First-principles data

formula	method	remark	result
Sb in place of one Al atom in the top plane of the Al-terminated NiAl(100) surface	rev-vdW-DF2	this method missed its lab check on pure metals; the clean slab may be magnetic; run without spin, though it may be magnetic; metastable, as the impurity lies lower away from the site	substitution energy (Sb taken from gaseous SbH3 minus 3/2 H2, Al returned to solid Al) -1.62 eV
Rh in place of one Al atom 1.1 Å below the Al-terminated Al3Ta(110) surface	BEEF-vdW on rescaled rev-vdW-DF2 geometries	the same calculation in rev-vdW-DF2 missed its lab check on pure metals	substitution energy (Rh taken from solid Rh, Al returned to solid Al) -0.18 eV; segregation energy (from the like site 4.0 Å deep, negative if this site is favored) -0.91 eV
Rh substituting for one Al atom at a depth of 4.3 Å in Al/Rh-terminated RhAl(110)	BEEF-vdW on rescaled rev-vdW-DF2 geometries	the same calculation in rev-vdW-DF2 missed its lab check on pure metals	substitution energy (Rh taken from solid Rh, Al returned to solid Al) 2.95 eV
Cu at one Ti site 2.2 Å deep in the TiN(100) slab	BEEF-vdW on rescaled rev-vdW-DF2 geometries	the same calculation in rev-vdW-DF2 missed its lab check on pure metals	substitution energy (Cu taken from solid Cu, Ti returned to solid Ti) 4.16 eV; segregation energy (from the like site 4.2 Å deep, negative if this site is favored) -0.36 eV